According to GGA-PBEsol, the Cr-doped (20-21)[1-210] symmetric tilt GB in hcp Ru (areal solute density 1/0.72 nm⁻²) (remark: the same calculation in r2SCAN missed its lab check) has a lowest segregation energy, referenced to a substitutional site in bulk Ru (negative values favour segregation) of 0.13 eV.